First-principles data

Fr$_2$KYCl$_6$ [Fm$\bar{3}$m] was studied in LDA+SOC, where its formation energy equals -2.33 eV per atom.